Relaxed structures from a DFT study of Zn on Ga's site at the Ga core of the perfect 60° dislocation in GaAs (F-43m)

They can include metastable forms and reference structures, such as a clean host or a free molecule. Learned potentials proposed many of the starting structures, and made any amorphous part.

The defect in the dipole's cell (As288Ga287Zn, charge -1), relaxed in r2SCAN:
576
Lattice="18.9511 -19.7375 -0.8986 22.6495 19.7375 0.508 0 0 16.0337" pbc="T T T"
As 24.83 -0.438 -0.229
As 23.017 -3.706 0.009
Ga 18.338 -2.882 -0.002
Ga 25.332 -2.884 0.049
Ga 23.182 -6.169 0.145
As 16.101 -3.755 0.086
As 20.642 -16.861 0.211
Ga 23.023 -16.025 0.207
As 23.19 -13.558 0.237
As 25.61 -10.271 0.232
Ga 20.927 -9.453 0.223
As 20.874 -6.993 0.163
As 27.966 -6.906 0.216
Ga 16.269 -6.195 0.224
As 30.345 -3.429 0.215
Ga 16.115 -16.041 0.269
As 16.273 -13.586 0.327
Ga 25.555 -12.76 0.252
Ga 18.577 -12.743 0.266
As 18.622 -10.288 0.267
Ga 27.956 -9.421 0.273
Ga 30.313 -5.956 0.266
Ga 14.069 -9.481 0.387
As 14.012 -7.059 0.39
Ga 11.645 -3.02 0.416
As 11.138 -0.645 0.385
As 11.786 -10.289 0.512
Ga 32.838 -2.764 0.478
Ga 9.474 -6.37 0.622
As 7.162 -7.05 0.726
As 9.471 -3.988 0.745
As 40.42 -0.438 0.665
As 33.482 -0.334 0.739
Ga 35.888 0.434 0.696
As 36.454 2.859 0.838
Ga 5.168 -2.857 0.877
Ga 1.191 0.441 1.048
Ga 32.139 3.969 1.009
Ga 34.444 7.042 0.962
As 5.706 -0.44 1.074
Ga 8.133 0.331 1.068
As 8.822 2.744 1.139
As 29.906 3.116 1.14
As 32.132 6.359 1.061
Ga 27.561 7.075 1.241
Ga 29.814 10.28 1.165
Ga 11.358 3.454 1.266
As 11.315 6.004 1.251
Ga 13.653 6.926 1.328
As 13.657 9.446 1.277
As 27.522 9.496 1.258
Ga 16.001 10.273 1.349
Ga 25.33 13.589 1.341
Ga 25.444 3.745 1.411
As 18.406 6.15 1.408
As 25.311 6.19 1.353
Ga 20.712 6.98 1.403
As 20.669 9.442 1.377
Ga 22.973 10.281 1.351
As 23.027 12.738 1.381
As 16.063 12.76 1.356
Ga 18.421 13.556 1.397
As 25.502 16.041 1.42
As 14.446 -0.545 1.546
As 16.254 2.833 1.463
As 23.21 2.856 1.503
Ga 18.557 3.684 1.492
As 18.618 16.02 1.459
Ga 20.989 16.861 1.467
Ga 16.677 0.384 1.668
Ga 23.627 0.413 1.729
As 21.366 -0.443 1.75
As 28.25 -0.381 1.757
As 19.52 -3.718 2.025
Ga 21.798 -2.886 1.986
As 26.625 -3.637 2.066
Ga 14.934 -2.931 2.072
Zn 28.971 -2.788 2.14
Ga 30.221 0.896 2.06
Ga 19.531 -16.026 2.223
Ga 22.037 -12.735 2.241
As 22.091 -10.272 2.229
Ga 24.421 -9.451 2.225
As 17.421 -7.016 2.228
As 24.388 -6.981 2.162
Ga 19.7 -6.173 2.16
Ga 26.704 -6.099 2.184
As 17.195 -16.887 2.26
As 19.707 -13.567 2.263
Ga 15.178 -12.734 2.346
As 29.12 -10.312 2.294
Ga 17.483 -9.462 2.277
As 31.474 -6.88 2.31
As 15.198 -10.298 2.375
Ga 12.871 -6.266 2.413
As 12.75 -3.853 2.4
Ga 10.639 -9.523 2.539
Ga 33.849 -6.115 2.454
As 34.001 -3.632 2.503
As 10.614 -7.124 2.598
Ga 36.432 -2.869 2.568
As 36.959 -0.436 2.686
Ga 39.339 0.416 2.677
Ga 6.073 -6.208 2.755
Ga 8.46 -3.095 2.792
Ga 32.529 0.717 2.783
As 6.158 -3.776 2.855
Ga 35.454 3.78 2.862
As 35.537 6.205 2.944
As 2.267 -0.415 3.046
As 33.165 3.071 2.98
As 9.048 -0.728 3.095
Ga 4.646 0.437 3.076
As 5.203 2.864 3.107
Ga 7.652 3.623 3.138
Ga 30.994 7.113 3.088
As 30.964 9.516 3.146
Ga 28.757 3.9 3.161
As 7.76 6.115 3.162
As 28.716 6.31 3.227
Ga 10.14 6.898 3.234
As 12.668 2.705 3.309
As 24.112 9.457 3.348
Ga 12.489 10.333 3.259
Ga 26.393 10.306 3.279
As 26.425 12.742 3.328
Ga 13.147 0.234 3.428
As 26.59 2.92 3.424
Ga 14.99 3.636 3.424
As 14.879 6.121 3.355
As 21.882 6.158 3.412
Ga 17.207 6.966 3.398
Ga 24.16 7.008 3.361
As 17.179 9.443 3.362
Ga 19.508 10.263 3.381
As 19.571 12.729 3.398
Ga 21.898 13.564 3.394
Ga 24.429 16.889 3.44
As 19.767 2.855 3.521
Ga 22.042 3.7 3.491
As 22.095 16.022 3.46
As 17.9 -0.447 3.721
Ga 20.162 0.407 3.712
Ga 27.047 0.499 3.69
As 24.825 -0.438 3.776
As 23.011 -3.708 4.026
Ga 18.338 -2.882 4.007
Ga 25.324 -2.886 3.995
Ga 23.182 -6.17 4.147
As 16.101 -3.755 4.095
As 20.642 -16.861 4.218
Ga 23.023 -16.024 4.215
As 23.19 -13.558 4.244
As 25.611 -10.27 4.238
Ga 20.927 -9.453 4.231
As 20.874 -6.994 4.172
As 27.967 -6.905 4.207
Ga 16.269 -6.196 4.232
As 30.364 -3.439 4.191
Ga 16.115 -16.041 4.277
As 16.273 -13.586 4.336
Ga 25.555 -12.76 4.26
Ga 18.577 -12.744 4.275
As 18.622 -10.288 4.276
Ga 27.957 -9.42 4.277
Ga 30.318 -5.964 4.294
Ga 14.068 -9.483 4.395
As 14.012 -7.06 4.399
Ga 11.645 -3.019 4.425
As 11.138 -0.645 4.393
As 11.784 -10.291 4.52
Ga 32.841 -2.769 4.517
Ga 9.474 -6.37 4.63
As 7.162 -7.05 4.734
As 40.42 -0.438 4.672
As 33.485 -0.333 4.739
Ga 35.89 0.434 4.7
As 9.471 -3.988 4.753
As 36.454 2.859 4.846
Ga 5.168 -2.857 4.885
Ga 32.135 3.964 5.013
Ga 34.442 7.039 4.969
As 5.706 -0.44 5.082
Ga 8.133 0.331 5.076
Ga 1.192 0.441 5.056
As 8.821 2.744 5.147
As 32.13 6.354 5.068
As 29.898 3.111 5.151
Ga 27.561 7.074 5.248
Ga 29.813 10.279 5.173
Ga 11.358 3.454 5.274
As 11.315 6.004 5.259
Ga 13.652 6.926 5.335
As 13.657 9.446 5.284
As 27.522 9.495 5.266
Ga 25.33 13.589 5.349
Ga 25.444 3.745 5.42
As 18.406 6.15 5.416
As 25.311 6.19 5.363
Ga 20.712 6.98 5.412
As 20.669 9.442 5.385
Ga 16.001 10.273 5.358
Ga 22.973 10.281 5.36
As 23.027 12.738 5.389
As 16.063 12.76 5.362
Ga 18.421 13.557 5.406
As 25.501 16.041 5.428
As 16.254 2.833 5.471
As 23.211 2.857 5.512
Ga 18.557 3.684 5.5
As 18.617 16.021 5.464
Ga 20.989 16.862 5.473
As 14.446 -0.545 5.555
Ga 16.677 0.384 5.677
Ga 23.626 0.415 5.733
As 21.366 -0.442 5.759
As 28.27 -0.373 5.763
As 19.519 -3.718 6.036
Ga 21.795 -2.885 5.996
As 26.617 -3.653 6.061
Ga 14.934 -2.931 6.081
Ga 28.983 -2.79 6.114
Ga 30.258 0.895 6.058
Ga 19.533 -16.024 6.231
Ga 22.039 -12.733 6.249
As 22.095 -10.268 6.237
Ga 24.426 -9.449 6.231
As 17.421 -7.015 6.237
As 24.394 -6.974 6.168
Ga 19.7 -6.173 6.168
Ga 26.725 -6.13 6.188
As 17.197 -16.886 6.268
As 19.709 -13.565 6.271
As 29.12 -10.315 6.3
Ga 17.483 -9.461 6.285
As 31.483 -6.896 6.321
Ga 15.178 -12.733 6.354
As 15.198 -10.298 6.384
Ga 12.871 -6.266 6.421
As 12.75 -3.853 6.408
Ga 10.638 -9.523 6.548
Ga 33.856 -6.124 6.466
As 34.023 -3.64 6.516
As 10.614 -7.124 6.607
Ga 36.449 -2.868 6.58
As 36.962 -0.434 6.692
Ga 39.343 0.417 6.685
Ga 6.073 -6.208 6.763
Ga 8.46 -3.095 6.8
Ga 32.56 0.721 6.785
As 6.158 -3.776 6.863
Ga 35.456 3.783 6.869
As 33.166 3.079 6.987
As 35.537 6.207 6.952
As 9.048 -0.728 7.103
As 2.267 -0.415 7.054
Ga 4.646 0.437 7.084
As 5.203 2.864 7.115
Ga 7.652 3.622 7.146
Ga 30.994 7.112 7.096
Ga 28.758 3.901 7.173
As 7.76 6.113 7.17
As 28.716 6.309 7.236
Ga 10.14 6.896 7.242
As 30.964 9.515 7.154
As 12.668 2.705 7.317
Ga 12.492 10.319 7.271
Ga 26.393 10.305 7.286
As 26.425 12.741 7.336
Ga 13.146 0.234 7.436
As 26.596 2.907 7.428
Ga 14.989 3.635 7.432
As 14.879 6.121 7.363
As 21.883 6.157 7.421
Ga 17.207 6.965 7.407
Ga 24.161 7.007 7.371
As 17.18 9.442 7.37
As 24.112 9.456 7.357
Ga 19.508 10.263 7.389
As 19.572 12.728 7.406
Ga 21.899 13.564 7.403
Ga 24.429 16.889 7.448
As 19.767 2.855 7.53
Ga 22.042 3.699 7.501
As 22.095 16.023 7.467
As 17.901 -0.448 7.729
Ga 20.163 0.407 7.722
Ga 27.052 0.486 7.72
As 24.827 -0.437 7.785
As 23.023 -3.708 8.029
Ga 18.338 -2.882 8.018
Ga 25.336 -2.876 8.024
As 16.101 -3.755 8.104
As 20.643 -16.861 8.227
Ga 23.023 -16.025 8.224
As 25.609 -10.273 8.247
Ga 20.929 -9.452 8.239
As 20.877 -6.992 8.18
As 27.962 -6.919 8.222
Ga 16.269 -6.196 8.241
Ga 23.187 -6.171 8.156
As 30.342 -3.439 8.215
Ga 16.118 -16.039 8.285
As 16.274 -13.584 8.344
As 23.189 -13.558 8.253
Ga 25.554 -12.763 8.268
Ga 18.578 -12.742 8.283
As 18.624 -10.286 8.284
Ga 27.957 -9.435 8.287
Ga 30.308 -5.993 8.291
Ga 14.068 -9.482 8.403
As 14.012 -7.06 8.408
Ga 11.645 -3.02 8.433
As 11.138 -0.645 8.402
As 11.784 -10.291 8.529
Ga 32.875 -2.749 8.511
Ga 9.474 -6.371 8.638
As 7.161 -7.051 8.742
As 40.422 -0.437 8.68
Ga 35.904 0.439 8.709
As 9.47 -3.988 8.762
As 33.495 -0.322 8.75
Ga 5.168 -2.857 8.893
As 36.457 2.864 8.854
Ga 32.135 3.965 9.024
Ga 34.442 7.04 8.978
As 5.706 -0.44 9.09
Ga 8.133 0.33 9.085
Ga 1.193 0.441 9.065
As 32.129 6.355 9.077
As 8.821 2.743 9.155
As 29.899 3.11 9.162
Ga 29.813 10.279 9.181
Ga 11.358 3.452 9.283
As 11.315 6.003 9.267
Ga 13.653 6.921 9.345
Ga 27.56 7.073 9.257
As 13.66 9.44 9.295
As 27.521 9.494 9.274
Ga 25.449 3.735 9.428
As 18.406 6.149 9.424
As 25.313 6.183 9.37
Ga 20.712 6.979 9.42
As 20.67 9.441 9.393
Ga 16.004 10.268 9.367
Ga 22.973 10.281 9.368
As 23.027 12.738 9.397
As 16.068 12.755 9.373
Ga 18.426 13.555 9.415
Ga 25.331 13.589 9.357
As 25.502 16.041 9.436
As 16.253 2.832 9.479
As 23.212 2.855 9.52
Ga 18.556 3.683 9.509
As 18.624 16.019 9.476
Ga 20.995 16.862 9.484
As 14.446 -0.545 9.563
Ga 16.676 0.383 9.685
Ga 23.629 0.414 9.75
As 21.369 -0.443 9.768
As 28.273 -0.364 9.79
As 19.525 -3.717 10.042
Ga 21.805 -2.885 10.005
As 26.611 -3.656 10.084
Ga 14.932 -2.931 10.09
Ga 28.96 -2.776 10.145
Ga 30.265 0.9 10.08
Ga 19.534 -16.024 10.239
As 22.095 -10.268 10.246
Ga 24.426 -9.45 10.242
As 17.423 -7.014 10.245
As 24.393 -6.975 10.179
Ga 19.702 -6.172 10.177
Ga 26.724 -6.135 10.205
As 17.198 -16.885 10.276
As 19.709 -13.565 10.28
Ga 22.039 -12.733 10.258
As 29.12 -10.317 10.312
Ga 17.484 -9.461 10.293
As 31.479 -6.89 10.328
Ga 15.18 -12.732 10.363
As 15.199 -10.297 10.392
Ga 12.87 -6.266 10.429
As 12.749 -3.854 10.416
Ga 33.857 -6.125 10.472
As 34.018 -3.64 10.523
Ga 10.638 -9.523 10.556
As 10.613 -7.124 10.615
Ga 36.451 -2.867 10.586
As 36.965 -0.434 10.703
Ga 39.346 0.418 10.694
Ga 6.073 -6.208 10.771
Ga 8.46 -3.095 10.809
Ga 32.567 0.725 10.801
As 6.157 -3.776 10.872
Ga 35.459 3.785 10.879
As 33.168 3.082 10.998
As 35.538 6.208 10.961
As 9.047 -0.728 11.112
As 2.267 -0.415 11.063
Ga 4.646 0.437 11.093
As 5.203 2.864 11.124
Ga 30.994 7.112 11.106
Ga 7.652 3.621 11.155
Ga 28.758 3.901 11.186
As 7.76 6.113 11.179
As 28.715 6.31 11.244
As 30.964 9.515 11.163
As 12.668 2.704 11.326
Ga 10.14 6.893 11.251
Ga 12.491 10.319 11.277
Ga 26.392 10.306 11.294
As 26.425 12.742 11.344
Ga 13.146 0.234 11.445
As 26.597 2.906 11.441
Ga 14.99 3.633 11.441
As 14.88 6.118 11.373
As 21.883 6.156 11.429
Ga 17.208 6.963 11.416
Ga 24.161 7.005 11.377
As 17.182 9.439 11.38
As 24.112 9.455 11.363
Ga 19.51 10.261 11.397
As 19.574 12.727 11.415
Ga 21.901 13.564 11.411
As 19.767 2.854 11.537
Ga 22.042 3.698 11.51
As 22.099 16.022 11.476
Ga 24.432 16.889 11.457
As 17.901 -0.448 11.737
Ga 20.163 0.406 11.731
As 24.828 -0.437 11.8
Ga 27.053 0.487 11.755
As 23.024 -3.708 12.041
Ga 18.338 -2.882 12.023
As 16.101 -3.755 12.111
Ga 25.337 -2.875 12.055
As 20.643 -16.861 12.236
Ga 23.023 -16.025 12.232
Ga 20.929 -9.452 12.249
As 20.877 -6.991 12.189
As 27.961 -6.918 12.236
Ga 16.268 -6.196 12.249
Ga 23.187 -6.171 12.17
As 30.339 -3.436 12.218
Ga 16.119 -16.039 12.294
As 23.189 -13.558 12.262
Ga 25.554 -12.763 12.278
Ga 18.579 -12.742 12.292
As 18.624 -10.286 12.293
As 25.609 -10.273 12.257
Ga 27.957 -9.435 12.298
Ga 30.307 -5.991 12.303
As 16.275 -13.584 12.353
Ga 14.069 -9.482 12.412
As 14.012 -7.06 12.416
Ga 11.644 -3.02 12.442
As 11.138 -0.645 12.41
As 11.784 -10.291 12.537
Ga 32.875 -2.749 12.522
Ga 9.474 -6.37 12.647
As 40.422 -0.437 12.69
Ga 35.905 0.438 12.72
As 7.161 -7.05 12.751
As 9.47 -3.988 12.77
As 33.497 -0.322 12.763
Ga 5.168 -2.857 12.902
As 36.458 2.864 12.863
Ga 32.135 3.966 13.035
Ga 34.442 7.04 12.987
As 5.706 -0.44 13.099
Ga 8.133 0.33 13.094
Ga 1.192 0.441 13.074
As 32.13 6.356 13.086
As 8.821 2.743 13.164
As 29.899 3.11 13.172
Ga 29.813 10.279 13.19
Ga 11.358 3.452 13.291
As 11.315 6.003 13.277
Ga 27.56 7.075 13.266
As 13.66 9.44 13.302
As 27.521 9.496 13.282
Ga 25.444 3.742 13.437
As 18.406 6.149 13.433
As 25.311 6.188 13.376
Ga 13.653 6.922 13.352
Ga 20.712 6.979 13.428
As 20.67 9.441 13.402
Ga 16.004 10.269 13.374
Ga 22.973 10.28 13.376
As 23.028 12.737 13.406
As 16.067 12.756 13.38
Ga 18.426 13.555 13.422
Ga 25.331 13.589 13.366
As 25.502 16.041 13.446
As 16.254 2.832 13.488
As 23.211 2.854 13.529
Ga 18.557 3.683 13.517
As 18.625 16.019 13.482
Ga 20.995 16.862 13.49
As 14.446 -0.545 13.571
Ga 16.677 0.383 13.694
As 21.366 -0.443 13.775
As 28.267 -0.366 13.817
Ga 23.628 0.412 13.766
As 19.52 -3.718 14.049
Ga 21.797 -2.885 14.014
As 26.619 -3.649 14.105
Ga 14.933 -2.931 14.097
Ga 30.258 0.898 14.093
Ga 19.533 -16.024 14.248
As 24.394 -6.973 14.19
Ga 19.7 -6.172 14.185
Ga 26.725 -6.127 14.221
Ga 28.986 -2.782 14.181
As 17.196 -16.886 14.285
As 19.709 -13.565 14.288
Ga 22.039 -12.733 14.267
As 22.095 -10.268 14.255
As 29.119 -10.315 14.323
Ga 17.483 -9.461 14.302
Ga 24.426 -9.448 14.252
As 17.421 -7.015 14.253
As 31.48 -6.893 14.336
Ga 15.179 -12.732 14.371
As 15.199 -10.297 14.401
Ga 12.871 -6.266 14.438
As 12.75 -3.853 14.424
Ga 33.855 -6.123 14.477
As 34.024 -3.64 14.529
Ga 10.639 -9.522 14.565
As 10.614 -7.124 14.623
Ga 36.449 -2.868 14.591
As 36.961 -0.435 14.715
Ga 39.342 0.417 14.704
Ga 6.074 -6.208 14.78
Ga 8.46 -3.095 14.817
Ga 32.56 0.724 14.813
As 6.158 -3.776 14.881
Ga 35.459 3.784 14.888
As 33.169 3.081 15.006
As 35.538 6.208 14.969
As 9.048 -0.728 15.12
As 2.267 -0.415 15.072
Ga 4.646 0.437 15.102
As 5.203 2.864 15.133
Ga 30.994 7.114 15.114
Ga 7.652 3.622 15.163
Ga 28.756 3.905 15.195
As 7.76 6.113 15.188
As 30.964 9.516 15.171
As 12.668 2.705 15.334
As 28.715 6.314 15.252
Ga 10.14 6.896 15.26
Ga 12.491 10.321 15.283
Ga 26.393 10.306 15.304
As 26.591 2.918 15.444
Ga 14.99 3.635 15.449
As 14.879 6.121 15.381
As 21.883 6.157 15.437
Ga 17.208 6.965 15.424
Ga 24.16 7.007 15.386
As 17.18 9.442 15.388
As 24.112 9.456 15.373
Ga 19.509 10.262 15.406
As 19.572 12.728 15.424
As 26.425 12.742 15.353
Ga 21.9 13.564 15.42
Ga 13.147 0.234 15.453
As 19.767 2.855 15.546
Ga 22.042 3.7 15.518
As 22.095 16.022 15.486
Ga 24.429 16.889 15.466
As 17.9 -0.448 15.745
Ga 20.163 0.406 15.739
Ga 27.052 0.509 15.787
